| compound | space group | system | theory | remark | result |
|---|---|---|---|---|---|
| Cu2ZnPbS4 | Pmn21 | - | SOGGA | doubtful: it includes the strain energy of another functional's geometry | ΔHf -0.33 eV atom⁻¹ |
| cubic BaZrO3 | - | Cr replacing Zr, 12.5% Cr-doped | r²SCAN | - | a 4.172 angstrom; mean distance between the dopant and its 6 nearest neighbours 1.993 angstrom; change in average atomic volume -2.373 % |
| Mn2FeAl3 | P4/mmm | Ga replacing Al (13-fold site), on 1 of 12 sublattice sites | PBEsol | - | substitution energy 0.33 eV |
| RbMgBiCl6 | P312 | neutral Ar interstitial, relative to the pure elements, supercell of 27 atoms | HSE06 | doubtful: it includes the strain energy of another functional's geometry | E_form 0.58 eV |
| Ba4Au3 | R-3m | - | r²SCAN | - | a 5.621 angstrom; c-axis lattice parameter 27.88 angstrom; crystallographic density Dx 7.446 g/cm^3; mean nearest-neighbour (NN) spacing 3.399 angstrom; shortest nearest-neighbor distance 3.385 angstrom |
| Nb2Mn3Rh | P63/mmc | Ru substituting for Rh, 1 in 6 | GAM | - | electronic density of states near the Fermi level (within about 0.4 eV) 1.186 states/eV per atom |
| HgCN2 | P21/c | As replacing N (3-fold site), on 1 of 16 sublattice sites | LDA | doubtful: it includes the strain energy of another functional's geometry | substitution energy 0.97 eV |
| ZrTiO4 | - | (110) surface slab, film thickness ca. 7 Å, Miller indices {100} in the underlying tetragonal lattice, Se substitution at the outermost O positions | MS-B86bl | - | calculated bandgap 0.00 eV |
| Ag3LaGa2O6 | C2/m | - | r²SCAN | - | CBM effective mass 0.40 mₑ |
| VIr8Ni2 | C2/m | - | PET-OMat-S (machine-learned potential) | - | ΔHf -0.16 eV atom⁻¹ |
| HfTiGe | P31m | Ta substituting for Hf, 1 in 9 | r²SCAN+SOC | doubtful: it includes the strain energy of another functional's geometry | substitution energy 0.56 eV |
| TaAs2 | C2/m | (010) surface, 6.7 Å film | HSE06 | - | calculated bandgap 0.00 eV |